Computed values

C2H6AlCl3Te [Pbcm] by r²SCAN+rVV10 => electric field gradient (EFG) Vzz at aluminum nuclei 1.34 ×10²¹ V/m², EFG asymmetry (Al) 0.38, Al quadrupolar coupling magnitude 4.73 MHz, position of the highest-frequency peak in the aluminum NQR spectrum 1.38 MHz, electric field gradient (EFG) Vzz at carbon nuclei 2.89 ×10²¹ V/m², EFG asymmetry (C) 0.08